Computed values

| Compound | Symmetry | Theory | Volume [Å³ per atom] |
|---|---|---|---|
| CaGeSe2 | Fd-3m | DFT-PBEsol | 23.8 |